Relaxed structures from a DFT study of these cases:
- solid Au(C12H27P)(C6H9) (C12H27P has SMILES CC(C)(C)P(C(C)(C)C)C(C)(C)C, C6H9 has SMILES [C-]#CC(C)(C)C); molecular crystal
- gaseous Au(C12H27P)(C6H9) (C12H27P has SMILES CC(C)(C)P(C(C)(C)C)C(C)(C)C, C6H9 has SMILES [C-]#CC(C)(C)C)

They can include metastable forms, forms that only their symmetry keeps from distorting, and reference structures, such as a clean host or a free molecule. Many lattices were held, and may come from another functional.

The crystal (Au(C12H27P)(C6H9)), relaxed in rev-vdW-DF2 with the lattice free:
{"group": "Pna2_1", "cell": {"a": 12.892, "b": 13.694, "c": 11.13}, "sites": [["Au", "4a", 0.0598, 0.0638, 0.1624], ["C", "4a", 0.0065, 0.7241, 0.518], ["C", "4a", 0.0295, 0.4569, 0.7372], ["C", "4a", 0.0744, 0.4314, 0.5196], ["C", "4a", 0.0791, 0.8491, 0.3841], ["C", "4a", 0.1014, 0.7909, 0.4996], ["C", "4a", 0.1093, 0.7155, 0.7854], ["C", "4a", 0.1127, 0.4183, 0.6498], ["C", "4a", 0.1313, 0.3086, 0.674], ["C", "4a", 0.1317, 0.0594, 0.5125], ["C", "4a", 0.1349, 0.8748, 0.8829], ["C", "4a", 0.1633, 0.815, 0.7701], ["C", "4a", 0.1943, 0.9884, 0.5919], ["C", "4a", 0.1983, 0.7276, 0.4804], ["C", "4a", 0.2033, 0.0105, 0.1712], ["C", "4a", 0.2053, 0.4609, 0.0259], ["C", "4a", 0.2113, 0.471, 0.6648], ["C", "4a", 0.2191, 0.2973, 0.2647], ["C", "4a", 0.2216, 0.0458, 0.7067], ["H", "4a", 0.0016, 0.3904, 0.5055], ["H", "4a", 0.0018, 0.3217, 0.937], ["H", "4a", 0.0095, 0.5333, 0.717], ["H", "4a", 0.0108, 0.897, 0.3942], ["H", "4a", 0.0135, 0.6753, 0.5956], ["H", "4a", 0.0241, 0.7227, 0.7861], ["H", "4a", 0.0419, 0.5873, 0.2294], ["H", "4a", 0.0506, 0.8865, 0.8881], ["H", "4a", 0.0569, 0.4536, 0.8306], ["H", "4a", 0.0596, 0.2665, 0.6578], ["H", "4a", 0.0601, 0.509, 0.4998], ["H", "4a", 0.0609, 0.0844, 0.5588], ["H", "4a", 0.0614, 0.7962, 0.3121], ["H", "4a", 0.0649, 0.2324, 0.0283], ["H", "4a", 0.11, 0.0289, 0.425], ["H", "4a", 0.1325, 0.404, 0.4557], ["H", "4a", 0.1329, 0.6856, 0.8735], ["H", "4a", 0.1333, 0.6617, 0.7178], ["H", "4a", 0.1448, 0.8931, 0.3524], ["H", "4a", 0.1518, 0.0667, 0.7577], ["H", "4a", 0.1563, 0.2961, 0.7674], ["H", "4a", 0.157, 0.409, 0.0763], ["H", "4a", 0.1585, 0.8328, 0.9632], ["H", "4a", 0.1592, 0.5281, 0.013], ["H", "4a", 0.1732, 0.946, 0.8894], ["H", "4a", 0.1741, 0.3654, 0.2612], ["H", "4a", 0.1809, 0.1239, 0.4946], ["H", "4a", 0.1867, 0.6839, 0.3979], ["H", "4a", 0.1923, 0.2804, 0.6139], ["H", "4a", 0.1955, 0.258, 0.3471], ["H", "4a", 0.1964, 0.2509, 0.1886], ["H", "4a", 0.2123, 0.6754, 0.5538], ["H", "4a", 0.2205, 0.4311, 0.9359], ["H", "4a", 0.2251, 0.5066, 0.2667], ["H", "4a", 0.2313, 0.2714, 0.9671], ["H", "4a", 0.2393, 0.6139, 0.1787], ["P", "4a", 0.1078, 0.8796, 0.6322]]}

A free molecule (1 Au, 18 C, 36 H and 1 P atoms), relaxed in rev-vdW-DF2:
56
pbc="F F F"
H -2.962 4.838 -2.282
H -4.595 4.835 -3.013
H -3.36 3.662 -3.56
H -6.209 2.935 -2.532
H -4.987 1.747 -3.076
H -5.721 1.588 -1.46
H -5.641 4.61 -0.71
H -4.016 4.61 0.039
H -5.148 3.277 0.376
H 4.018 -1.929 0.131
H 3.05 -2.953 -0.957
H 4.232 -1.819 -1.628
H 3.807 0.67 -0.09
H 2.438 1.36 -1.015
H 3.789 0.568 -1.859
H 0.991 -0.138 -2.453
H 2.503 -0.827 -3.109
H 1.232 -1.899 -2.491
H 3.52 -0.235 3.38
H 3.999 -0.361 1.68
H 3.25 -1.753 2.501
H 0.904 1.835 1.683
H 2.606 1.778 1.174
H 2.209 1.819 2.902
H 1.215 0.149 4.079
H 0.837 -1.474 3.476
H -0.155 -0.072 2.966
H 2.409 -3.603 1.049
H 0.981 -4.522 1.569
H 1.557 -3.164 2.55
H -0.351 -4.22 -0.45
H 1.085 -3.51 -1.207
H -0.482 -2.644 -1.265
H -0.834 -2.141 2.46
H -1.306 -3.556 1.502
H -1.611 -1.911 0.877
C -2.184 1.644 -0.831
C -3.122 2.35 -1.187
Au -0.673 0.506 -0.256
C -3.759 4.195 -2.685
C -5.36 2.31 -2.208
C -4.797 3.971 -0.4
C 3.483 -1.953 -0.828
C 3.153 0.525 -0.959
C 1.734 -0.941 -2.325
C 3.228 -0.659 2.404
C 1.894 1.418 1.923
C 0.866 -0.413 3.196
C 1.419 -3.51 1.517
C 0.175 -3.27 -0.642
C -0.897 -2.533 1.44
C -4.243 3.194 -1.614
C 2.434 -0.837 -0.952
C 1.837 -0.121 2.036
C 0.466 -2.607 0.718
P 1.09 -0.821 0.415

A free molecule (1 Au, 18 C, 36 H and 1 P atoms), relaxed in rev-vdW-DF2:
56
pbc="F F F"
H -0.757 -3.292 -5.096
H -1.554 -4.89 -5.221
H -0.271 -4.614 -4.004
H -3.135 -5.676 -3.397
H -1.866 -5.405 -2.165
H -3.462 -4.636 -1.978
H -3.828 -3.794 -4.953
H -3.05 -2.187 -4.827
H -4.16 -2.738 -3.547
H 2.634 1.835 3.095
H 1.327 1.045 4.011
H 2.922 0.282 3.906
H 3.676 0.561 1.061
H 2.818 -0.859 0.386
H 3.659 -0.972 1.949
H 0.875 -1.885 1.642
H 1.903 -1.835 3.102
H 0.261 -1.166 3.148
H 2.904 3.929 0.059
H 3.313 2.584 1.136
H 1.975 3.684 1.552
H 1.615 0.981 -1.855
H 3.104 0.959 -0.884
H 2.726 2.38 -1.875
H -0.048 3.866 -0.099
H -0.25 2.623 -1.373
H 1.033 3.848 -1.503
H 0.402 2.929 3.338
H -1.303 3.415 3.242
H -0.183 3.885 1.954
H -2.282 1.187 3.394
H -0.661 0.577 3.766
H -1.635 -0.191 2.474
H -1.808 2.832 0.217
H -2.865 2.428 1.583
H -2.342 1.152 0.448
C -1.131 -1.907 -1.802
C -1.617 -2.726 -2.576
Au -0.348 -0.587 -0.555
C -1.127 -4.153 -4.519
C -2.696 -4.932 -2.71
C -3.383 -3.065 -4.254
C 2.176 0.867 3.338
C 3.054 -0.308 1.31
C 1.15 -1.278 2.518
C 2.473 3.161 0.725
C 2.286 1.596 -1.235
C 0.484 3.205 -0.795
C -0.439 3.072 2.646
C -1.366 0.766 2.947
C -2.021 2.066 0.97
C -2.197 -3.705 -3.501
C 1.779 0.066 2.089
C 1.509 2.291 -0.096
C -0.834 1.779 1.915
P 0.565 0.952 0.9
